Computed values

| Crystal | Symmetry | System | Method | Remark | Result |
|---|---|---|---|---|---|
| β-Ga2O3 | C2/m | interstitial C, net spin 1 μB at charge +3 and 0 μB at charge +2, in a metastable form at charge +2 | DD-r2SCAN | one charge is never the lowest (negative U); a lower electronic state was found; such values missed their lab check | relaxation energy (charge +3, from the geometry of charge +2) 2.33 eV; relaxation energy (charge +2, from the geometry of charge +3) 2.27 eV |
| monoclinic hafnia | P2₁/c, #14 | Ag interstitial, spin magnetic moments of 0 and 1 μB in charge states +3 and +2, respectively | DD-r2SCAN | such values missed their lab check | relaxation energy (charge +3, from the geometry of charge +2) 1.08 eV; Huang Rhys factor (charge +3, from the geometry of charge +2) 22; effective phonon energy (charge +3, along the +3/+2 configuration coordinate) 43 meV; relaxation energy (charge +2, from the geometry of charge +3) 1.23 eV; Huang Rhys factor (charge +2, from the geometry of charge +3) 26; effective phonon energy (charge +2, along the +3/+2 configuration coordinate) 41 meV |
| zincite (zinc(II) oxide) | - | O vacancy, spin magnetic moments of 0 and 1 μB in charge states +2 and +1, respectively | DD-r2SCAN | one charge is never the lowest (negative U); from an extrapolated curve; such values missed their lab check | relaxation energy (charge +1, from the geometry of charge +2) 1.09 eV; Huang Rhys factor (charge +1, from the geometry of charge +2) 59 |
| β-silicon nitride | - | Ir interstitial, spin magnetic moments of 1 and 0 μB in charge states 0 and -1, respectively | DD-r2SCAN | such values missed their lab check | relaxation energy (charge 0, from the geometry of charge -1) 1.63 eV; Huang Rhys factor (charge 0, from the geometry of charge -1) 74; effective phonon energy (charge 0, along the 0/-1 configuration coordinate) 20 meV; relaxation energy (charge -1, from the geometry of charge 0) 1.44 eV; Huang Rhys factor (charge -1, from the geometry of charge 0) 58; effective phonon energy (charge -1, along the 0/-1 configuration coordinate) 22 meV |
| diamond cubic silicon | - | Ca interstitial, spin magnetic moments of 1 and 2 μB in charge states +1 and 0, respectively | HSE06 | the spin is unsure; depends on the cell's size; such values missed their lab check | relaxation energy (charge +1, from the geometry of charge 0) 0.02 eV; Huang Rhys factor (charge +1, from the geometry of charge 0) 0.61; effective phonon energy (charge +1, along the +1/0 configuration coordinate) 29 meV; relaxation energy (charge 0, from the geometry of charge +1) 0.01 eV; Huang Rhys factor (charge 0, from the geometry of charge +1) 0.53; effective phonon energy (charge 0, along the +1/0 configuration coordinate) 26 meV |
| alpha-gallium(III) nitride | - | Na dopant on a Ga site, spin magnetic moments of 2 and 1 μB in charge states 0 and -1, respectively | HISS | such values missed their lab check | relaxation energy (charge 0, from the geometry of charge -1) 0.68 eV; Huang Rhys factor (charge 0, from the geometry of charge -1) 16; effective phonon energy (charge 0, along the 0/-1 configuration coordinate) 37 meV; relaxation energy (charge -1, from the geometry of charge 0) 0.74 eV; Huang Rhys factor (charge -1, from the geometry of charge 0) 17; effective phonon energy (charge -1, along the 0/-1 configuration coordinate) 40 meV |
| 4H-SiC | P63mc | interstitial O, net spin 1 μB at charge +1 and 0 μB at charge 0, in a metastable form at charge 0 | HISS | from an extrapolated curve; such values missed their lab check | relaxation energy (charge +1, from the geometry of charge 0) 1.50 eV; Huang Rhys factor (charge +1, from the geometry of charge 0) 32 |
| α-quartz silicon dioxide | - | Pt dopant on a Si site, spin magnetic moments of 1 and 2 μB in charge states +1 and 0, respectively | HISS | the spin is unsure; a lower electronic state was found; such values missed their lab check | relaxation energy (charge +1, from the geometry of charge 0) 1.18 eV; Huang Rhys factor (charge +1, from the geometry of charge 0) 43; effective phonon energy (charge +1, along the +1/0 configuration coordinate) 21 meV; relaxation energy (charge 0, from the geometry of charge +1) 1.48 eV; Huang Rhys factor (charge 0, from the geometry of charge +1) 44; effective phonon energy (charge 0, along the +1/0 configuration coordinate) 28 meV |
| IGZO | P2/m, #10 | complex of a H interstitial and the O vacancy, cations ordered, O site, first shell of 1 Ga + 3 In with mean distance 2.15 Å, m_tot = 0 μB at q = +3 and 1 μB at q = +2, metastable (not lowest-energy) state at q = +2 | DD-r2SCAN | one charge is never the lowest (negative U); the pair isn't bound at some charges; an unsure charge correction; such values missed their lab check | relaxation energy (charge +3, from the geometry of charge +2) 1.03 eV; Huang Rhys factor (charge +3, from the geometry of charge +2) 40; effective phonon energy (charge +3, along the +3/+2 configuration coordinate) 21 meV; effective phonon energy (charge +2, along the +3/+2 configuration coordinate) 20 meV; emission width at 0 K (hole capture at charge +2) 0.45 eV |
| alpha-aluminum oxide | R3̄c, #167 | Ir interstitial, total spin moment of 1 μB in the 0 charge state and 0 μB in the -1 charge state, with a metastable structure in the 0 charge state | DD-r2SCAN | one charge is never the lowest (negative U); such values missed their lab check | relaxation energy (charge 0, from the geometry of charge -1) 1.96 eV; Huang Rhys factor (charge 0, from the geometry of charge -1) 76; effective phonon energy (charge 0, along the 0/-1 configuration coordinate) 22 meV; relaxation energy (charge -1, from the geometry of charge 0) 1.65 eV; Huang Rhys factor (charge -1, from the geometry of charge 0) 57; effective phonon energy (charge -1, along the 0/-1 configuration coordinate) 24 meV |